Simulation summary

DFT-HSE06 run on CuO8V3 in C2/m, #12 finished: computed E_g = 2.24 eV
QSGW run on Ca2In2O5 in Pnma, #62 finished: computed E_g = 4.55 eV
DFT-r2SCAN run on B2 HfCo in Pm-3m, no spin finished: computed E_g = 0.00 eV
DFT-HSE06 run on BFN2Sr2 in Pnma, #62 finished: computed E_g = 3.74 eV